DFT results

At the r2SCAN+rVV10 level, a neutral missing silver atom in orthorhombic AlCd₂AgS₄ (Pmn2₁, #31) (Ag-rich) shows an energy of formation of 1.5 eV.
At the r2SCAN+U level, Ti5W4O12(PO4)7 (P1) (remark: the magnetic order is undecided) shows a maximum local moment m_max of 0.74 μB, a spontaneous magnetization of 0.02 T and a lowest energy among non-FM spin configurations, referenced to FM of 0.0 meV per magnetic atom.
At the r2SCAN+U level, Ni7Ga2O10 (Cm) shows an atomic volume of 10 Å^3/atom.
According to HSE06, LiNbO3-type ZnPbO₃ has a theoretical direct band gap of 1.32 eV, a mass per unit volume of 8.76 g/cm³ and a ΔE vs. competing phases of 34 meV per atom.
According to r2SCAN, GaZr4P2Te4 (P2/m) has a bulk modulus of 32 GPa.
According to r2SCAN, ZrTa2O7 (C2/c) has a bulk modulus of 147 GPa.
At the the study of doping limits (r2SCAN, against HSE06's band edges) level, delafossite AlCuO₂ (R-3m, #166) shows a lowest Fermi level attainable by p-type doping, referenced to the VBM of -1.52 eV and an upper limit of the Fermi level under n-type doping, measured down from the CBM of 1.29 eV.
At the PBE0 level, orthorhombic TaLi₃O₄ (Pmn2₁, #31) shows a ΔHf of -2.6 eV per atom.
According to r2SCAN, triclinic Al₅Ag₃S₉ (P1, #1) has a ΔHf of -1.0 eV per atom.
At the the study of doping limits (r2SCAN, against HSE06's band edges) level, orthorhombic Sn₃ZrO₈ (Pmmm, #47) shows a lowest Fermi level attainable by p-type doping, referenced to the VBM of 0.81 eV and an upper limit of the Fermi level under n-type doping, measured down from the CBM of -1.53 eV.
At the r2SCAN+rVV10 level, a (100)-oriented surface of cubic BiGa₄As₃ (P-43m, #215) shows a surface energy σ of 0.8 J/m².
At the the study of adsorption in HSE06+D4 (starting from r2SCAN's structures) level, a (100)-oriented surface of cubic Sc₂ZnSe₄ (Fd-3m, #227) (slab: large) shows an E_ads of CO (HSE06+D4) of -0.68 eV.